Crystal; Symmetry; Case; Theory; Remark; Threshold displacement energy (for any lasting damage) [eV]; Threshold displacement energy (for a Frenkel pair, not necessarily of the struck atom) [eV]
GaInAs2; -; PKA on the As sublattice, zinc blende with CuAu ordering, recoil atom bonded to 2 Ga and 2 In, 144-atom cell, T = 0 K, recoil along [0.53 -1 -0.79], 57° away from the closest nearest-neighbour bond direction, passing 1.5 Å from the In atom 4.7 Å ahead; r²SCAN molecular dynamics; not checked against measurements; 11.4; 11.4
gallium phosphide (GaP); F-43m; PKA on the Ga sublattice, [-1 1 0.2] knock-on in a 144-atom cell at 0 K, 4-fold coordinated by P, launched 43° from the vector to a bonded neighbour, initial line of flight passing 0.5 Å from the Ga atom 3.8 Å ahead; r²SCAN molecular dynamics; not checked against measurements; 12.5; 12.5